At the rev-vdW-DF2 level, the band of the O-H stretch of OH bonded to Hf (the highest in wavenumber of 3 such; one mode per cell) at the reacting site before the step Hf-O-H* + Ti(OMe)4 → Hf-O-Ti(OMe)3* + MeOH (earlier: HfCl4 binds at O-H and loses Cl as HCl, then H2O replaces the grafted group's Cl with OH, releasing HCl (three times)) on hydroxylated α-cristobalite SiO₂(101) (single silanols, 4.9 OH/nm²) (1.6 nm² cell) (remark: not checked against measurements) shows an infrared intensity (per cell, field normal to the surface) of 100 km/mol.
According to LDA on r²SCAN+rVV10 geometries, a shorted capacitor of tetragonal (P4mm) PbZr0.5Ti0.5O3 (001) between Ru(0001) electrodes (11 cation planes thick, ending in (Zr,Ti)O2, ordered alloy, hcp Ru strained to fit the film, abrupt single-domain model) (remark: not checked against measurements) has an out-of-plane electric field in the film (negative if it opposes the polarization) of -1.2 MV/cm.
At the DD-PBE0 on HSE06 geometries level, Cd on Ga's site next to Fe on Ga's site in wurtzite GaN in P63mc (charge -1, spin 5/2, about Cs symmetry, nucleus: Ga with 4 N at 1.94 to 1.95 Å, 3.17 Å from the atom with the most spin, mean of 2 alike, the higher in isotropic coupling's size of 2 such) (remark: the isotropic part lacks core polarization) shows an isotropic ⁶⁹Ga hyperfine coupling a of 7.04 MHz and an axial ⁶⁹Ga hyperfine coupling b (A∥ = a + 2b) of 0.92 MHz.
According to LC-ωPBE-D3(BJ)/SMD//B3LYP-D4, the aqueous oxidation of the Si-H bond of Si(CH3)3-H (a cluster model of hydrogen-rich SiC or SiCO) by HO2⁻ (3 further explicit waters, etchant at 1 mol/L, an alternative to the lowest path found, one-step oxidation) (remark: this method missed its lab check) has a Gibbs energy barrier at 25 °C (largest rise from the reactants or any minimum reached first) of 137.5 kJ/mol.
According to r²SCAN+rVV10, polar orthorhombic (Pca21) HfO₂ with Sr on 6.25% of the cation sites and compensating vacancies on 3.12% of the O sites ((001) film at +2% biaxial strain, one quasi-random Hf30Sr2O62 cell) has a mean bond length of Sr of 2.465 Å.
At the HSE06 level, near-interface Si_Ga in an a-HfO₂/a-InGa₃Zn₂O₈ stack (0.6 Å into the amorphous InGa3Zn2O8 from interface 2, at a site bonded to 4 O) (remark: one site in one model; shallow levels aren't counted) shows a stable charge across the gap of amorphous InGa3Zn2O8 of 1 e.
At the r²SCAN+rVV10 level, a C atom (bonded to 3 H and Al; one of 2 alike) of intact adsorbed AlMe2Cl on NH/TiN(111) (1 ML, bulk-continuation N sites) (coverage 1.08 per nm²) (remark: an idealized termination; a bond of the surface opens) shows a bond length C-H of 1.10 Å, a bond length C-Al of 1.99 Å and a height above the adsorbate-free surface's top heavy atom of 2.8 Å.
At the HSE06 ΔSCF level, a Zn atom (bonded to 4 O at 1.90 to 2.05 Å; 3.6 Å from the defect's centre; 1.2 Å into the amorphous HfO2 from the interface) at an O vacancy (charge 0; 2.4 Å into the amorphous InGaZnO4 from the interface) in a stack of amorphous HfO₂ film on amorphous InGaZnO₄ (remark: atoms' shifts narrowly missed their lab check; one small model of the interface; includes a wider rearrangement of the stack; atoms move off their sites; the band offset between the layers probably has the wrong sign) shows a core-level Zn 2p binding-energy shift (relative to the mean line inside the amorphous InGaZnO4 without the defect) of -0.29 eV.
According to r²SCAN on r²SCAN+rVV10 geometries, a surface Si atom (bonded to O and 2 N, and to O of the adsorbate; 1.1 Å below the adsorbate-free surface's top heavy atom) beside adsorbed atomic O on β-Si3N4(0001) with 6.0 OH and 6.0 NH per nm² (coverage 0.67 per nm²) (remark: the surface is metastable, as it has a lower form; a bond of the surface opens) has a Bader charge of Si (ground state) of 3.14 e and a Bader charge of Si (with the core hole, counting its charge) of 3.20 e.
At the TASK on r²SCAN geometries level, R3m-phase InGaZnO₄ doped on the Ga site at Se/(Se + Ga) = 11.1 at.% (1.4×10²¹ Se atoms/cm³) (crystal with Ga and Zn in separate layers, periodic array of neutral dopants, at the undoped r2SCAN lattice, site symmetry m, no spin-orbit coupling) (remark: not checked against measurements; another form is close in energy, and other methods may prefer it) shows a mean energy of the majority-spin Se p level in the conduction band (above the valence band edge) of 4.87 eV, a bottom of the majority-spin Se p level in the conduction band (above the valence band edge) of 4.71 eV, a top of the majority-spin Se p level in the conduction band (above the valence band edge) of 5.10 eV, a filling of the majority-spin Se p level in the conduction band of 0.0 % and a share on Se of the majority-spin Se p level in the conduction band of 39 %.
At the rev-vdW-DF2//r²SCAN+rVV10 level, the etch step (*Si)3SiCl + Br2(g) → (*Si)2SiBrCl + *SiBr (Br2 breaking the Si-Si back bond) on Cl-terminated Si(111) with one Cl per top-layer Si atom (1.15 nm² cell) (remark: not checked against measurements) shows an adsorption energy before reaction (negative if bound) of -0.18 eV.
According to rev-vdW-DF2, BH₂ adsorbed on the (111) surface of Ir precovered with 2.5 Me-amd per nm² (1.61 nm² cell, Me-amd: N,N'-dimethylacetamidinate) has a shortest bond from adsorbate B to surface Ir of 2.05 Å, a shortest bond from adsorbate H to surface Ir of 1.80 Å and a longest B-H bond length within the adsorbate of 1.35 Å.
At the r²SCAN level, an interface-adjacent O vacancy for o-HfO₂(100) on a-SiO₂ (5.0 Å into the amorphous SiO2 from interface 1, total charge 0, reaction: Si-Si + a free H atom → Si• + H-Si, or a bridge of H) (remark: one path at one site in one model; an end point may not be fully relaxed; may include a change elsewhere in the stack; not checked against measurements) shows a reverse barrier of 1.44 eV.
According to r²SCAN, Ca-doped InSb (F-43m, 4.5×10²⁰ cm⁻³, 3.12% of In sites substituted) (periodic array of neutral dopants, at the undoped r2SCAN+rVV10 lattice, no spin-orbit coupling) (remark: not checked against measurements) has a Fermi level below the valence band edge (undoped host with as many holes in rigid bands) of 0.200 eV and a density of states at the Fermi level (undoped host with as many holes in rigid bands) of 3.6e+21 per eV per cm³.
At the r²SCAN level, an O atom (neighbours Ga at 1.84 Å (which has 4 O), Ga at 1.90 Å (5 O), Ga at 1.94 Å (4 O); 1.95 Å from the defect) at an O vacancy with one H 4.0 Å away (charge +1; as H on metal; the missing O was bonded to 3 Ga; the metals nearest to the vacant site are Ga at 1.7 Å, Ga at 2.1 Å, Ga at 2.4 Å, Ga at 3.0 Å and Ga at 3.4 Å) in amorphous Ga-Zn mixed oxide with a molar Ga-to-Zn ratio of 5:1 (remark: not checked against measurements; a learned potential made the glass; includes a lasting rearrangement of the glass; without the cell's charged background, about 0.2 eV higher per unit of positive charge; with the core hole its sign may differ) shows an initial-state O 1s binding-energy shift (relative to its element's mean in the defect-free film) of 0.30 eV and an initial-state O 1s binding-energy shift (relative to the same atom without the defect) of 0.94 eV.
At the RPBE + defect scattering theory level, one excess Si atom in CoSi in P2₁3 (having taken the site of one Co, which it pushed off) (remark: not checked against measurements; only the initial slope, as a whole at.% may add far less; may not be converged with the cell's size; less reliable, as a host atom has left its site) shows a residual resistivity in the dilute limit of 1470 μΩ cm per at.%.
At the HSE06 ΔSCF on r²SCAN geometries level, the magnesium–sulfur complex (Mg_Ga–S_P) in GaP (charge 0, atom: Mg with 3 P at 2.45 Å and 1 S at 2.47 Å, part of the defect) (remark: such values missed their lab check, which had only other elements; one k-point can split like atoms by about 0.3 eV; the frozen core may make Mg's shifts 10 to 20% too large) shows a core-level Mg 2p binding-energy shift (relative to Mg on Ga's site at charge -1) of 0.80 eV.
According to r²SCAN on HSE06 geometries, Si on Ga's site next to a vacancy of Ga in zinc-blende GaAs in F-43m (charge 0, spin 1, about C1 symmetry, nucleus: As with 3 Ga at 2.43 to 2.46 Å, 3.66 Å from the atom with the most spin) (remark: the ground state is unsure; rough, as it's sensitive to the k-mesh; the isotropic part lacks core polarization; in a test radical the isotropic part was over 25% off the all-electron value) has an isotropic ⁷⁵As hyperfine coupling a of 126 MHz and an axial ⁷⁵As hyperfine coupling b (A∥ = a + 2b) of 11.6 MHz.
At the HSE06 level, an O vacancy (charge +1; the missing O was bonded to 2 Ga and 1 Zn; nearest metals Ga at 1.9 Å, Zn at 2.2 Å, Ga at 2.7 Å, Ga at 3.1 Å and Ga at 3.3 Å) in amorphous Ga-Zn mixed oxide with a molar Ga-to-Zn ratio of 2:1 (remark: not checked against measurements; a learned potential made the glass) shows an energy relative to the mean of the two neighbouring charge states (positive if this form is never stable) of 0.76 eV.
At the r²SCAN level, an O atom (neighbours Ga at 1.97 Å (which has 5 O), Ga at 2.05 Å (6 O), In at 2.33 Å (6 O), In at 2.33 Å (6 O)) in amorphous In-Ga mixed oxide with a molar In-to-Ga ratio of 3:1 (defect-free, quenched sample 6) (remark: not checked against measurements; a learned potential made the glass) shows an initial-state O 1s binding-energy shift (relative to its element's mean in the defect-free film) of -0.39 eV.
At the HSE06 level, the carbon–hydrogen complex (C_O–Hᵢ) in α-Al₂O₃ (net spin 0 μB at charge +1 and 1 μB at charge 0) (remark: a lower electronic state was found; such values missed their lab check) shows a relaxation energy (charge +1, from the geometry of charge 0) of 1.89 eV and a relaxation energy (charge 0, from the geometry of charge +1) of 4.82 eV.
At the HSE06 on r²SCAN+rVV10 geometries level, tetragonal (P42/nmc) HfO₂:N,F with anion-site concentrations of 3.12% N and 3.12% F (stress-free, Hf32O60N2F2 cell) (remark: not checked against measurements; the tetragonal cell is distorted, and is tetragonal only on average) shows a highest filled level relative to the polar Pca21 phase's (aligned at the anions) of 0.08 eV and a lowest empty level relative to the polar Pca21 phase's (aligned at the anions) of -0.03 eV.
At the r²SCAN level, an added iridium atom in borosilicate glass with B:Si = 4:15 (charge +1, mean over cells' lowest sites) (remark: this method missed its lab check; the glass is a bond-switching model) shows a distance from Ir to its nearest atom of 2.09 Å.
At the LAK on r²SCAN geometries level, an O atom (bonded to 3 Zn at 1.87 to 1.91 Å) in amorphous Ga-Zn mixed oxide with a molar Ga-to-Zn ratio of 1:2 (defect-free, quenched sample 7) (remark: such values missed their lab check; a learned potential made the glass) shows a quadrupole coupling C_Q of ¹⁷O of 3.35 MHz.
At the PBEsol with a finer k-mesh on r²SCAN+rVV10 geometries level, a short-circuited asymmetric capacitor of tetragonal PbTiO₃ (001) (P4mm) on SrRuO₃(001) with SrO termination, topped by Ir(001) (17 cation planes thick, ending in TiO2, cubic perovskite SrRuO3 and fcc Ir strained to fit the film, abrupt single-domain model, polarized away from the top interface) (remark: the same calculation in HSE06 missed its lab check; carriers spilled into the film in r2SCAN+rVV10, so barriers and fields reflect a pinned band edge, not the interface) shows an electron barrier (interface that the polarization points away from) of 0.44 eV, an electron barrier (interface that the polarization points toward) of -0.28 eV, a hole barrier (interface that the polarization points away from) of 1.21 eV and a hole barrier (interface that the polarization points toward) of 1.94 eV.
At the DD-PBE0 on HSE06 geometries level, the aluminum–beryllium complex (Al_Si–Be_Si) in 4H-SiC (4H polytype, charge -1, spin 1, on the hexagonal site of Si and the hexagonal site of Si, about C1 symmetry, nucleus: Al with 4 C at 1.96 to 2.01 Å, part of the defect, 3.63 Å from the atom with the most spin) (remark: the ground state is unsure; rough, as it's sensitive to the k-mesh; the isotropic part lacks core polarization) shows an isotropic ²⁷Al hyperfine coupling a of -9.66 MHz and an axial ²⁷Al hyperfine coupling b (A∥ = a + 2b) of 4.59 MHz.
According to r²SCAN+rVV10//rev-vdW-DF2, Nb(CH₃)₃Cl₂* → Nb(CH₃)₃Cl* + Cl* on I-precovered, Si-terminated NbSi₂(101̄2) (5.2 I/nm²) (1.53 nm² cell) (remark: the same calculation in rev-vdW-DF2 missed its lab check on clean surfaces' barriers; the surface itself rearranges; the layer rearranges into a higher form than its reference, and a lower one may exist) has an activation barrier from the adsorbed reactant of 1.95 eV and an energy of the transition state relative to the gas-phase reactant of 1.27 eV.
According to B3LYP-D4/C-PCM, the aqueous cleavage of the Ti-N bond of Ti(OH)3-NHTi(OH)3 (a cluster model of the oxidised surface of a nitride of Ti) by oxalic acid (3 further explicit waters, etchant at 1 mol/L, a path on which the metal first binds the new group) (remark: this method missed its lab check; the metal has fewer neighbors than in many solids, so may react far more easily than its film; the metal may hold too few waters; ωB97M-V's barriers on metals are below measured ones; forms with a further bridge, which can be much lower, were left out) has a Gibbs energy rise at 25 °C (between the two points that set ωB97M-V's barrier) of 19.3 kJ/mol.
At the rev-vdW-DF2 level, Rh(acac)(cod) adsorbed on Rh(100) (acac: acetylacetonate, cod: 1,5-cyclooctadiene) (remark: some starts fell apart, so it may be short-lived) shows a longest C-O bond length within the adsorbate of 1.37 Å, a longest Rh-C bond length within the adsorbate of 2.19 Å and a C-H bond length within the adsorbate of 1.16 Å.
According to DD-PBE0 on HSE06 geometries, the fluorine–titanium complex (F_O–Ti_Ga) in beta-Ga₂O₃ (charge +1, spin 1/2, on the O site with 3 Ga at a mean 1.91 Å and the Ga site with 6 O at a mean 2.00 Å, about C1 symmetry, nucleus: Ga with 6 O at 1.93 to 2.09 Å, 3.03 Å from the atom with the most spin) has a quadrupole coupling eQVzz/h of ⁶⁹Ga of 8.40 MHz and a net spin on the atom (in its Voronoi cell) of 0.007 electrons.
At the HSE06 ΔSCF on r²SCAN+rVV10 geometries level, a C atom (bonded to H, 2 C and Hf; one of 10 alike) of intact adsorbed HfCp2Me2 on hydroxylated monoclinic HfO2(-111), with 2.3 terminal OH and 2.3 bridging OH per nm² (coverage 0.76 per nm²) (remark: not checked against measurements) shows a core-level C 1s binding-energy shift (relative to C bonded to H, 2 C and Hf in gaseous HfCp2Me2) of -0.09 eV.
At the PBEsol level, Al impurity at the Σ9 (114)[11̄0] symmetric tilt grain boundary in body-centered cubic W (one solute atom per 0.85 nm²) (remark: only its sign in r2SCAN was checked against measurements) shows a Rice-Wang change in the work of separation per solute atom (negative if embrittling) (solute at its most stable site on either fracture surface) of -1.33 eV.